* boron phosphide, free-standing 2D crystal, two layers, turned 180°, B over B: LDA computed E_gap 0.4 eV
* diamond cubic Si (Fd-3m): PBEsol computed E_gap 0.5 eV; vs experimental value: band gap = 1.11 eV (300 K)
* Zn2SeS (P3m1), 4 + 4 superlattice: r2SCAN computed E_gap 1.8 eV
* NbS2, sheet, two layers, parallel, S over a hollow: r2SCAN computed E_gap 0.0 eV
* ScSbSe2Te, free-standing 2D crystal, two layers, turned 180°, Te over Se: HSE03 (remark: doubtful: the gap is so narrow that the bands may be crossed or inverted) computed E_gap 0.1 eV
* Li4Ag2BiSb (P-4m2), 1 + 1 superlattice: PBE computed E_gap 0.0 eV
* HfZrN2 (C2/m): PBEsol+SOC computed E_gap 0.0 eV
* half-Heusler lanthanum platinum bismuthide: r2SCAN computed E_gap 0.0 eV
* VNbAsP (Imm2): PBE computed E_gap 0.0 eV
* LaScAg2O4 (P2/m), 1 + 1 superlattice: PBEsol computed E_gap 2.4 eV
* anatase titanium dioxide: B3LYP computed E_gap 3.9 eV; vs experimental value: band gap = 3.2 eV (anatase, bulk value)
* SiC (P-6m2): rev-vdW-DF2 computed E_gap 1.6 eV; vs experimental value: SiC (phase not stated): band gap = 3.2 eV
* molybdenum ditelluride, free-standing 2D crystal, two layers, turned 180°, Te over Mo: HSE06@PBE computed E_gap 1.4 eV
* WS2 (P63/mmc): HSE06 computed E_gap 1.4 eV; vs experimental value: band gap = 1.4 eV (2H, bulk, indirect)
* platinum diselenide, free-standing 2D crystal, two layers, parallel, Se over a deeper Se: r²SCAN+rVV10 computed E_gap 0.4 eV
* NaBiTeSe (P3m1), 4 + 4 superlattice: HSE06 computed E_gap 1.1 eV